We ran r²SCAN on Cu2VO3(PO4) (space group Cm) and found that its total magnetic moment per atom is 0.00 μB per atom.

We ran HSE06+SOC on W2SeS3 (space group Pm, #6) and found that its undoped Seebeck coefficient at 900 K is -76 μV K⁻¹.

We ran r²SCAN on BaAgB9O15 (space group R3c, #161) and found that its highest lattice vibrational frequency is 1528 cm⁻¹, its average phonon frequency ⟨ω⟩ is 654 cm⁻¹, its first-moment Debye temperature is 1254 K, its largest phonon band gap is 147 cm⁻¹, its ZPE is 121.6 meV atom⁻¹ and its constant-volume specific heat capacity at 298 K is 0.583 J/(g K).

We ran r²SCAN on InAl2N3 (space group Cc) and found that its N rms displacement from equilibrium along a, ⟨u_a²⟩^(1/2), at 298 K is 0.064 Å, its root-mean-square displacement of nitrogen atoms along b at 298 K is 0.063 Å and its rms thermal displacement of N atoms parallel to c at 298 K is 0.065 Å.

We ran r²SCAN+U on CoInGaO4 (space group Imma, #74) (temperature: 300 K) and found that its frequency ω at which the normalized cumulative κ_L reaches 50% is 64 cm⁻¹ and its frequency ω at which the normalized cumulative κ_L reaches 90% is 149 cm⁻¹.

When NaTiO(AsO4) (space group P21/c, #14) is calculated with r²SCAN, the static relative permittivity is 16.2.

We ran r²SCAN and r²SCAN+rVV10 on ε-GaTe (space group P-6m2) (remark: signs depend on the cell's orientation) and found that its Pockels tensor component r22 (electronic part) is 2.52 pm/V.

We ran r²SCAN+rVV10 on MnPd2O6 (space group P-31m, #162) (temperature: 600 K) and found that its phonon thermal conductivity is 44 W/mK, its lattice contribution to thermal conductivity in the isotopically pure limit is 46 W/mK, its lattice thermal conductivity of a polycrystal with 100 nm grains is 27 W/mK, its lattice contribution to the thermal diffusivity is 13 mm²/s, its heat capacity at constant volume (C_v) is 3.43 MJ/(m³ K) and its anharmonic phonon linewidth as a percentage of phonon frequency (weighted by heat capacity) is 0.68.

When RbLuBeF6 (space group P21/m, #11) (temperature: 300 K) is calculated with r²SCAN, the grain-interior phonon thermal conductivity parallel to a at 100 nm grain size is 1.6 W/mK, the lattice thermal conductivity κ_L of an individual 100 nm crystallite along the b axis is 2.3 W/mK and the κ_L ∥ c (within one 100 nm grain) is 1.5 W/mK.

When electrons in Ca2Al(SO4)2ClF2·4H2O (space group I4/m) is calculated with r²SCAN+SOC, the Seebeck coefficient S at T = 300 K and doping concentration 1e+18 cm⁻³ is -408 μV K⁻¹, the Seebeck coefficient S at T = 300 K and doping concentration 1e+19 cm⁻³ is -216 μV K⁻¹ and the Seebeck coefficient S at T = 300 K and doping concentration 1e+20 cm⁻³ is -70 μV K⁻¹.

When BTe (space group R-3m) is calculated with r²SCAN+rVV10 and r²SCAN, the electron polaron coupling constant α is 0.011, the E_b (electron polaron) is 0.65 meV, the electron-polaron mass m_pol is 0.28 mₑ, the hole Fröhlich coupling constant is 0.016, the polaron binding energy E_p (holes) is 1.0 meV and the m_pol (holes) is 0.55 mₑ.

When 51R-silicon carbide (temperature: 300 K) is calculated with r²SCAN, the frequency ω at which the normalized cumulative κ_L reaches 50% is 161 cm⁻¹ and the frequency ω at which the normalized cumulative κ_L reaches 90% is 346 cm⁻¹.